Computed values

YZn3(001) slab (Pnma, no. 62), 14.9 Å film; r2SCAN; work function: 3.23 eV
NiZn2Al6(10-10) slab (P-62m, no. 189), 6.0 Å film; MGGAC; density of states within about 0.2 eV of the Fermi level: 0.321 states/eV per atom
Ta2Rh3Ni3 (Pmmm); PBEsol; density of states within about 0.4 eV of the Fermi level: 0.581 states/eV per atom
TaMnNi3Rh3 (Amm2, no. 38); BEEF-vdW; formation energy: -0.30 eV/atom
NaP(001) slab (P212121, no. 19), 5.0 Å film; r2SCAN+rVV10; ionization potential: 2.80 eV
La5CS4, (110) thin film, about 13 Å thick ({210} on the underlying cubic axes), with Gd for the outermost La; PBEsol; work function: 2.75 eV
InAl2N2As (Cm, no. 8); HSE03; density of states within about 0.4 eV of the Fermi level: 0.039 states/eV per atom
YScIr (P31m, no. 157), La_Y, 1 in 9; PBEsol; density of states within about 0.4 eV of the Fermi level: 1.000 states/eV per atom
CaZrO3 (R-3, no. 148); TASK; electron effective mass: 1.85 m_e
WMo2Se2Te4 (P-6m2, no. 187), Sb_W, 1 in 4; optB88-vdW (remark: doubtful: it includes the strain energy of another functional's geometry); substitution energy: 2.77 eV
LuFe2Si2(100) slab (I4/mmm, no. 139), 5.8 Å film; HSE06; theoretical band gap: 0.00 eV
Li3ClI2 (Imm2, no. 44), Br_I, 1 in 10; r2SCAN+D3(BJ)-ATM (remark: doubtful: it includes the strain energy of another functional's geometry); substitution energy: -0.62 eV
B2PAs(110) slab (I-42d, no. 122), 9.8 Å film; PBEsol; surface energy: 1.93 J/m2
YScAgZn (F-43m, no. 216), Hg_Zn, 1 in 8; PBEsol; substitution energy: -0.49 eV
PbO2 (Pnma, no. 62), Ir_Pb, 1 in 8; LDA; density of states within about 0.4 eV of the Fermi level: 0.109 states/eV per atom
Ca3MgNb2N6 (P1, no. 1); r2SCAN; theoretical band gap: 2.12 eV